According to r2SCAN, with independent particles, tetragonal intermetallic Ru3OsGa4Al4 (space group P4mm) (gap: HSE06, wavelength: 365, period: 100, width: 30, height: 170) has a film's refractive index n at 365 nm of 3.99 and a film's extinction coefficient k at 365 nm of 2.42.

At the r2SCAN+rVV10 level, KTlTe (space group Pnma) shows a net moment of 0.00 μB/atom.

According to r2SCAN+rVV10, tetragonal ordered BeSe0.8S0.2 (space group I-4) has a volume of 16.5 Å³/atom.

At the r2SCAN+DMFT at 600 K with a fixed double counting level, hexagonal MgCo6GaGe5 (magnesium cobalt gallium germanide) (space group P-6m2) (double counting: fixed, bands: r2scan, kelvin: 600) shows a resistivity's change with a tenth of the assumed scattering rate of 79 %.